Computed values

Task: estimate the HSE06 result for CdLiNaO2 [C2/m] (ε_biax = +2.25% in the (001) plane).
Answer: lowest ω_opt(Γ) (< 0 if imaginary) 52.53 cm-1

Task: estimate the r2SCAN result for wurtzite SiC ([11-20]–[1-100] shear strain: +3.6%).
Answer: lowest ω_opt(Γ) (< 0 if imaginary) 268.7 cm-1

Task: estimate the Stillinger-Weber (force field) result for Cd2Zn3S2Se3 [R3m] (-1% biaxial strain in the (11-20) plane).
Answer: lowest ω_opt(Γ) (< 0 if imaginary) 46.68 cm-1

Task: estimate the vdW-DF-cx result for LaSc2Ga3 [P4/mmm].
Answer: lowest ω_opt(Γ) (< 0 if imaginary) 77.56 cm-1

Task: estimate the PBEsol result for Co5MnSb [P4/mmm].
Answer: lowest ω_opt(Γ) (< 0 if imaginary) 123.8 cm-1

Q: What does PET-OMAD-S (machine-learned potential) give for Al2AsSb [R-3m]?
A: The lowest ω_opt(Γ) (< 0 if imaginary) is 87.35 cm-1.

Q: What does HSE06 give for inverse Heusler CoFe2Si [F-43m] (+1.5% (001) biaxial strain, out-of-plane dimension fixed) (remark: doubtful: the run may have ended in a false, metastable or unconverged electronic or spin state)?
A: The lowest ω_opt(Γ) (< 0 if imaginary) is -509.5 cm-1.

Q: What does PBEsol give for CdZn3O4 [R-3m]?
A: The lowest ω_opt(Γ) (< 0 if imaginary) is 78.76 cm-1.